DFT results

r²SCAN+rVV10 run on thallium monosulfide (TlS) (space group No. 64) finished: computed E_gap = 1.2 eV; vs expt.: TlS (I4/mcm): band gap 0.9 eV
DFT (r2SCAN) run on CePd2Al7 (space group Cmmm) finished: ΔEf = -0.5 eV/atom
r²SCAN+U run on CoRbO2 (space group No. 14) finished: max. atomic moment = 2.70 μ_B, saturation magnetization = 0.00 T, ferromagnetic stabilization energy relative to the lowest competing magnetic order = -180 meV per magnetic atom
DFT (r2SCAN) run on Ac2CuNiO5 (space group Cmmm) finished: max. atomic moment = 1.46 μ_B, saturation magnetization = 0.00 T, ferromagnetic stabilization energy relative to the lowest competing magnetic order = -85 meV per magnetic atom
vdW-DF-cx run on Sn2PbBr2F4 (space group No. 42) finished: volume = 21 Å³ per atom
r²SCAN+rVV10 run on ThAu2 (space group P6/mmm) finished: K0 = 122 GPa
hybrid DFT (HSE06) run on BaNa2S2 (space group No. 164) finished: computed smallest direct band-gap energy Eg,dir = 4.00 eV
DFT-PBE run on Co4ThP3 (space group No. 123) finished: volume = 14 Å³ per atom